* ferroelectric sodium nitrite(1 0 0), 8.9 Å thick film: HSE06 electron affinity 2.47 eV
* Ru2GeSi (space group P21): PBEsol (remark: without LO-TO splitting) top optical phonon 429 cm⁻¹